DFT results

At the DFT-PBE level, Tl6NbAsSe8 [P-43m] (-1% biaxial strain in the (001) plane) shows a conduction-band effective mass of 0.38 m₀.